RPBE on r2SCAN geometries gives Al substituting for Ta in amorphous Ta39Al14N47 (site average) (remark: not checked against measurements; a learned potential made the glass; some hops don't start from their lowest state; sites were chosen for an easy hop of the host's atom) a binding energy with an adjacent tantalum vacancy, positive when binding is favorable of 0.00 eV, an E_m into a neighbouring V_Ta of 0.31 eV and an E_a(vacancy hop) − E_a(Ta self-hop), from barrier difference minus vacancy binding of -1.13 eV.